Simulation summary

Formula  Space group  System  Theory  Remark  Result  observed
RhSiS  P21/c  -  r²SCAN  -  reflectance at 589 nm 40.18 %; refractive index at 589 nm 3.845; extinction coefficient k at 589 nm 1.496; refractive index at 193 nm 1.808; extinction coefficient k at 193 nm 1.952  -
tetragonal ZrPt6Cu  P4/mmm, #123  -  optPBE-vdW  -  reflectance at 589 nm 63.17 %; refractive index at 589 nm 4.635; extinction coefficient k at 589 nm 4.311; refractive index at 193 nm 1.349; extinction coefficient k at 193 nm 1.878  -
cubic V6GePb  Pm-3, #200  external pressure of 6 GPa  MVS  -  reflectance at 589 nm 60.93 %; refractive index at 589 nm 3.356; extinction coefficient k at 589 nm 3.922; refractive index at 193 nm 1.784; extinction coefficient k at 193 nm 2.018  -
hexagonal BaRhO3  P6_3/mmc, #194  -  MS-B86bl  -  reflectance at 589 nm 17.67 %; refractive index at 589 nm 2.433; extinction coefficient k at 589 nm 0.188; refractive index at 193 nm 1.480  -
cubic TiS2  Fd-3m, #227  shear strain of +2.25% between the [001] and [110] directions  PBEsol  -  reflectance at 589 nm 37.92 %; refractive index at 589 nm 2.224; extinction coefficient k at 589 nm 1.984; refractive index at 193 nm 1.119; extinction coefficient k at 193 nm 1.821  unstrained TiS2 (P-3m1): refractive index 3.79 (at 589 nm, only one index listed)
orthorhombic Lu2Pt3Pd3  Pmmm, #47  -  TM  -  reflectance at 589 nm 51.17 %; refractive index at 589 nm 4.922; extinction coefficient k at 589 nm 2.290; refractive index at 193 nm 1.244; extinction coefficient k at 193 nm 1.936  -
trigonal ZnO  P3m1, #156  (0001) biaxial strain, ε = +1.2%  HSE06  -  reflectance at 589 nm 11.74 %; refractive index at 589 nm 2.043; extinction coefficient k at 589 nm 0.000; refractive index at 193 nm 1.895; extinction coefficient k at 193 nm 0.349  unstrained ZnO (hexagonal): refractive index 2.01 (powder, pigment)
tetragonal Hf4ZrRh  P4/mmm, #123  -0.5% uniaxial strain parallel to [001]  LDA  -  reflectance at 589 nm 56.17 %; refractive index at 589 nm 3.252; extinction coefficient k at 589 nm 3.406; refractive index at 193 nm 1.199; extinction coefficient k at 193 nm 2.294  -
hexagonal RuAl3  P6_3/mmc, #194  -  r²SCAN  -  reflectance at 589 nm 32.24 %; refractive index at 589 nm 2.892; extinction coefficient k at 589 nm 1.387; refractive index at 193 nm 2.209; extinction coefficient k at 193 nm 3.325  -
trigonal InGa3PSb3  P3m1, #156  -  PBEsol  -  reflectance at 589 nm 44.50 %; refractive index at 589 nm 4.743; extinction coefficient k at 589 nm 1.095; refractive index at 193 nm 0.790; extinction coefficient k at 193 nm 2.289  -
tetragonal Pb2FeTaO6  P4/mmm, #123  -  PBEsol  not the ground state  reflectance at 589 nm 24.06 %; refractive index at 589 nm 2.887; extinction coefficient k at 589 nm 0.312; refractive index at 193 nm 1.981; extinction coefficient k at 193 nm 1.953  -
orthorhombic PdNi2B  Cmcm, #63  (001) biaxial strain, ε = +1%  r2SCAN-L  -  reflectance at 589 nm 63.49 %; refractive index at 589 nm 2.173; extinction coefficient k at 589 nm 3.707; refractive index at 193 nm 1.445; extinction coefficient k at 193 nm 1.787  -
HfZrTiVS8  P2/m  -  rev-vdW-DF2  -  reflectance at 589 nm 44.88 %; refractive index at 589 nm 2.689; extinction coefficient k at 589 nm 2.430; refractive index at 193 nm 1.830; extinction coefficient k at 193 nm 1.711  -
hexagonal Au6InSn  P-6m2, #187  -  LAK  -  reflectance at 589 nm 73.25 %; refractive index at 589 nm 1.573; extinction coefficient k at 589 nm 4.112; refractive index at 193 nm 1.350; extinction coefficient k at 193 nm 1.642  -
Cr  Im-3m  -  TPSS  -  reflectance at 589 nm 65.11 %; refractive index at 589 nm 4.760; extinction coefficient k at 589 nm 4.626; refractive index at 193 nm 0.720; extinction coefficient k at 193 nm 2.029  refractive index 3.19 (at 633 nm)
hexagonal Ni2SnSb  P-6m2, #187  +2.25% biaxial (11-20) strain at constant perpendicular cell length  PBEsol  -  reflectance at 589 nm 53.75 %; refractive index at 589 nm 2.498; extinction coefficient k at 589 nm 3.061; refractive index at 193 nm 1.080; extinction coefficient k at 193 nm 2.128  -
trigonal Ga2Al4As3N3  P3m1, #156  -  r²SCAN  -  reflectance at 589 nm 23.69 %; refractive index at 589 nm 2.893; extinction coefficient k at 589 nm 0.093; refractive index at 193 nm 1.984; extinction coefficient k at 193 nm 2.430  -
hexagonal ZrSeTe  P6_3mc, #186  -  rev-vdW-DF2  -  reflectance at 589 nm 28.97 %; refractive index at 589 nm 2.271; extinction coefficient k at 589 nm 1.446; refractive index at 193 nm 1.757; extinction coefficient k at 193 nm 1.703  -
tetragonal Zr2MoSi2  P4/mbm, #127  shear strain of +1.8% between the [110] and [001] directions  r²SCAN  -  reflectance at 589 nm 52.70 %; refractive index at 589 nm 3.703; extinction coefficient k at 589 nm 3.033; refractive index at 193 nm 2.334; extinction coefficient k at 193 nm 2.166  -
PdPtCu2O4  P2/m  -2% uniaxial strain along [001]  PBEsol  -  reflectance at 589 nm 66.04 %; refractive index at 589 nm 1.195; extinction coefficient k at 589 nm 3.043; refractive index at 193 nm 1.038; extinction coefficient k at 193 nm 1.222  -
TaFeGa5  P4/mmm  -  PBEsol  -  reflectance at 589 nm 52.99 %; refractive index at 589 nm 3.292; extinction coefficient k at 589 nm 3.097; refractive index at 193 nm 1.268; extinction coefficient k at 193 nm 3.104  -
rhombohedral MgLa2CrO6  R-3, #148  (0001) biaxial strain, ε = -0.8%  PBEsol  -  reflectance at 589 nm 18.69 %; refractive index at 589 nm 2.512; extinction coefficient k at 589 nm 0.151; refractive index at 193 nm 2.132; extinction coefficient k at 193 nm 1.281  -
CrB-type NbB  Cmcm  +2.25% biaxial strain in the (001) plane  PBEsol  -  reflectance at 589 nm 51.57 %; refractive index at 589 nm 3.237; extinction coefficient k at 589 nm 2.964; refractive index at 193 nm 1.854; extinction coefficient k at 193 nm 2.394  -
orthorhombic ScB3N4  Amm2, #38  Imm2 atomic arrangement  OFR2  -  reflectance at 589 nm 22.20 %; refractive index at 589 nm 2.778; extinction coefficient k at 589 nm 0.100; refractive index at 193 nm 2.424  -